beta-Ge3N4 in P63/m was studied in PBE, where its volumetric mass density equals 5.105 g/cm³, its nearest-neighbor distance averaged over all atoms equals 1.854 Å, its a-axis length equals 8.128 Å, its c-axis length equals 3.114 Å and its shortest distance between germanium and a neighbouring atom equals 1.852 Å. In experiments on it, a = 8.032, c = 3.078 Å (β). In experiments on Ge3N4 (phase not stated), the density is 5.2 g/cm³.

WPbSe$_{4}$ in P2/m was studied in rev-vdW-DF2, where its volumetric mass density equals 7.957 g/cm³, its nearest-neighbor distance averaged over all atoms equals 2.597 Å, its a-axis length equals 5.724 Å, its b lattice parameter equals 3.536 Å, its c-axis length equals 7.323 Å and its cell angle beta (conventional cell) equals 95.56 deg.

Sn2SO3 in R-3m was studied in r2SCAN, where its volumetric mass density equals 5.309 g/cm³, its nearest-neighbor distance averaged over all atoms equals 2.178 Å, its a-axis length equals 6.728 Å, its c-axis length equals 15.20 Å and its average O-site bond length (3 nearest neighbors) equals 2.114 Å.

Within PBE, calcium zirconium oxide in R$\bar{3}$ is found to have a volumetric mass density of 4.263 g/cm³, a nearest-neighbor distance averaged over all atoms of 2.114 Å, an a-axis length of 5.612 Å, a c-axis length of 15.36 Å and a shortest distance between zirconium and a neighbouring atom of 2.058 Å. Measurements on CaZrO3 (perovskite type, Pnma) find a density of 4.621 g/cm³ (X-ray cell volume).

TiPt3SSe7 in Pm was studied in PBE+D3(BJ), where its volumetric mass density equals 8.345 g/cm³, its nearest-neighbor distance averaged over all atoms equals 2.474 Å, its a-axis length equals 6.237 Å, its b lattice parameter equals 3.665 Å, its c-axis length equals 10.60 Å and its cell angle beta (conventional cell) equals 91.01 deg.

Within LDA, Ti$_{2}$SrPbO$_{6}$ in Fm$\bar{3}$m is found to have a volumetric mass density of 6.937 g/cm³, a nearest-neighbor distance averaged over all atoms of 2.099 Å, an a-axis length of 7.752 Å and an average Pb-site bond length (12 nearest neighbors) of 2.741 Å.

lutetium mononitride in Fm$\bar{3}$m was studied in PBEsol, where its volumetric mass density equals 12.10 g/cm³, its nearest-neighbor distance averaged over all atoms equals 2.349 Å, its a-axis length equals 4.698 Å and its average N-site bond length (6 nearest neighbors) equals 2.349 Å. Experiment gives it a density of 11.6 g/cm³ (cubic, 298 K) and a = 4.76 Å (NaCl type).

OsMgO$_{3}$ in R$\bar{3}$ was studied in PBE, where its volumetric mass density equals 8.149 g/cm³, its nearest-neighbor distance averaged over all atoms equals 1.998 Å, its a-axis length equals 4.969 Å, its c-axis length equals 15.01 Å and its average Os-site bond length (6 nearest neighbors) equals 2.050 Å.

Within PBEsol, pyrite iron(II) disulfide is found to have a volumetric mass density of 5.234 g/cm³, a nearest-neighbor distance averaged over all atoms of 2.198 Å, an a-axis length of 5.340 Å and an average Fe-site bond length (6 nearest neighbors) of 2.226 Å. Measurements on it find a density of 4.9 g/cm³ (pyrite) and a = 5.418 Å (pyrite).

Within r2SCAN, vacancy-ordered double perovskite Rb2ZrCl6 in Fm-3m is found to have a volumetric mass density of 2.979 g/cm³, a nearest-neighbor distance averaged over all atoms of 2.723 Å, an a-axis length of 10.19 Å and an average Zr-site bond length (6 nearest neighbors) of 2.472 Å. In the lab, it shows a density of 2.94 g/cm³ (298 K) and a = 10.2 Å (K2PtCl6 type (J1_1)).

TiHfGe$_{2}$ in Cmmm was studied in PBEsol, where its volumetric mass density equals 9.126 g/cm³, its nearest-neighbor distance averaged over all atoms equals 2.633 Å, its a-axis length equals 3.798 Å, its b lattice parameter equals 4.763 Å, its c-axis length equals 7.477 Å and its average Ge-site bond length (12 nearest neighbors) equals 2.913 Å.

Ni$_{3}$Co$_{2}$Cu in C2/m was studied in PBEsol, where its volumetric mass density equals 9.387 g/cm³, its nearest-neighbor distance averaged over all atoms equals 2.414 Å, its a-axis length equals 7.815 Å, its b lattice parameter equals 3.462 Å, its c-axis length equals 4.937 Å and its cell angle beta (conventional cell) equals 108.8 deg.